{"formula": "Mo7W2Ir3Pt3Al9", "sg": "No. 1", "xc": "DFT (r2SCAN)", "avg. distance from W to its 12 NNs [Å]": 2.829}
{"formula": "(10-11) Sr4Te3 surface", "sg": "No. 166", "case": "11.9 Å thick film", "xc": "DFT-PBEsol", "workfunction [eV]": 2.96}
{"formula": "MnPd5As", "sg": "No. 123", "case": "lead substituting for arsenic (Pb_As), 1-in-4 replacement", "xc": "r2SCAN+rVV10", "electronic density of states near the Fermi level (within about 0.4 eV) [states/eV per atom]": 0.351, "spin polarization near the Fermi level [%]": 18.36, "total spin magnetic moment of the cell [μB]": 18.03, "max. atomic spin moment m_s [μB]": 4.301}
{"formula": "ordered Sr0.5Ca0.5N2", "sg": "No. 5", "xc": "HSE12s+SOC", "electronic density of states near the Fermi level (within about 0.4 eV) [states/eV per atom]": 0.356}
{"formula": "CoNbGe2", "sg": "P4/nmm", "case": "(100) surface, 9.2 Å film", "xc": "PET-OMat-S (machine-learned potential)", "surface energy σ [J/m²]": 1.75}
{"formula": "(100) CrFeCo2 surface", "sg": "No. 119", "case": "5.2 Å thick film", "xc": "DFT (r2SCAN)", "remark": "doubtful", "electronic density of states near the Fermi level (within about 0.2 eV) [states/eV per atom]": 1.140, "spin polarization near the Fermi level [%]": -17.70, "max. atomic spin moment m_s [μB]": 3.054}
{"formula": "(11-20) ordered Ge0.5Si2.5C surface", "sg": "No. 156", "case": "6.7 Å thick film", "xc": "DFT (r2SCAN)", "surface energy σ [J/m²]": 0.67}
{"formula": "NbW3Mo6", "sg": "No. 11", "xc": "r2SCAN+SOC", "theoretical electronic band gap [eV]": 0.00}
{"formula": "LaN2", "sg": "No. 15", "xc": "DFT-PBEsol", "electronic density of states near the Fermi level (within about 0.2 eV) [states/eV per atom]": 0.502, "G_H [GPa]": 46.58, "isotropic Young's modulus in the Voigt–Reuss–Hill (VRH) scheme [GPa]": 122.4, "polycrystalline Poisson's ratio ν (Hill average)": 0.314, "longitudinal wave velocity of the polycrystalline aggregate [km/s]": 5.137, "polycrystalline shear wave velocity [km/s]": 2.673}
{"formula": "ordered In2Al1.5Ga0.5NAs3", "sg": "No. 8", "xc": "DFT-PBEsol", "electronic density of states near the Fermi level (within about 0.4 eV) [states/eV per atom]": 0.067, "enthalpy of mixing ΔH_mix from the Pmm2 end members In2Al2NAs3 and In2Ga2NAs3 [meV/atom]": 0.816}
{"formula": "Sr4SbTe3", "sg": "No. 221", "case": "lead substituting for antimony (Pb_Sb), 1-in-4 replacement", "xc": "r2SCAN+rVV10", "electronic density of states near the Fermi level (within about 0.4 eV) [states/eV per atom]": 0.457}
{"formula": "Cs2NaTbCl6", "sg": "No. 225", "xc": "DFT (r2SCAN)", "max. atomic spin moment m_s [μB]": 5.930}
{"formula": "Zr3PdZn2", "sg": "No. 123", "xc": "DFT-PBEsol", "formation energy from the elements [eV/atom]": -0.39}
{"formula": "cesium sodium iron chloride", "sg": "No. 139", "case": "sulfur substituting for chlorine (S_Cl), 1-in-18 replacement", "xc": "DFT (r2SCAN)", "substitutional energy [eV]": 2.66}
{"formula": "(11-20) Sc2CuGa3 surface", "sg": "No. 156", "case": "4.2 Å thick film", "xc": "DFT (r2SCAN)", "⟨d_NN⟩ [Å]": 2.594, "geometric slab thickness excluding atomic radii [Å]": 2.465, "shortest interatomic distance [Å]": 2.512}
{"formula": "alpha′-CoFe", "case": "lead substituting for iron (Pb_Fe), 1-in-16 replacement", "xc": "DFT-PBEsol", "electronic density of states near the Fermi level (within about 0.4 eV) [states/eV per atom]": 0.876, "spin polarization near the Fermi level [%]": -61.75, "total spin magnetic moment of the cell [μB]": 67.5, "max. atomic spin moment m_s [μB]": 2.737}